DFT results

Within HSE, a Si dangling bond (backed by three N) near the interface of SiO2 on Si3N4 (model 2) (2.4 Å into the amorphous Si3N4 from interface 2) (remark: one site in one model; this method missed its lab check) is found to have an ε(+1/0) − E_VBM, a-Si3N4 of 1.12 eV, an E_CBM(a-Si3N4) − ε(+1/0) of 3.33 eV, an ε(+1/0) − E_VBM, a-SiO2 of 3.73 eV, an E_CBM(a-SiO2) − ε(+1/0) of 3.74 eV, an ε(0/-1) − E_VBM, a-Si3N4 of 2.55 eV and an E_CBM(a-Si3N4) − ε(0/-1) of 1.89 eV.